Task: estimate the HSE06 ΔSCF on r2SCAN+rVV10 geometries result for an N atom (bonded to H and 2 C, and to Mg of the surface) of intact adsorbed HNMe2 on clean MgO(100) (coverage 0.71 × 10¹⁴ cm⁻²) (remark: not checked against measurements).
Answer: core-level N 1s binding-energy shift (relative to N bonded to H and 2 C in gaseous HNMe2) -0.12 eV

Task: estimate the PBEsol ΔSCF on r2SCAN+rVV10 geometries result for an N atom (in a molecule with no bond to the surface; bonded to 2 C and Si; accepting an H bond from O; one of 2 alike) of intact adsorbed SiH2(NEt2)2 on α-cristobalite SiO2(101) with 4.9 single silanols per nm² (coverage 0.61 per nm²) (remark: not checked against measurements).
Answer: core-level N 1s binding-energy shift (relative to N bonded to 2 C and Si in gaseous SiH2(NEt2)2) 0.66 eV

Q: What does r2SCAN ΔSCF on r2SCAN+rVV10 geometries give for an N atom (in C4H12NSi; bonded to 2 C and Si, and to Al of the surface) of reacted SiMe2(NMe2)2 (split into C4H12NSi (on Al and N) and C2H6N (on Al)) on clean AlN(10-10) (coverage 1.08 × 10¹⁴ cm⁻²) (remark: not checked against measurements; other products may be lower)?
A: The core-level N 1s binding-energy shift (relative to N bonded to 2 C and Si in gaseous SiMe2(NMe2)2) is 0.94 eV, the initial-state part of the N 1s shift (relative to N bonded to 2 C and Si in gaseous SiMe2(NMe2)2) is 2.30 eV and the final-state (screening) part of the N 1s shift (relative to N bonded to 2 C and Si in gaseous SiMe2(NMe2)2) is -1.36 eV.

Task: estimate the r2SCAN ΔSCF result for the Ag interstitial in beta-silicon nitride (space group P6<sub>3</sub>/m, No. 176) (charge -1, atom: N with 3 Si at 1.72 to 1.83 Å, 4.3 Å from the defect) (remark: such values missed their lab check).
Answer: core-level N 1s binding-energy shift (relative to the same site in the perfect crystal) -0.83 eV, core-level N 1s binding-energy shift (relative to the mean over N's sites in the perfect crystal) -1.13 eV, initial-state part of the N 1s shift (relative to the same site in the perfect crystal) -0.72 eV and final-state (screening) part of the N 1s shift (relative to the same site in the perfect crystal) -0.11 eV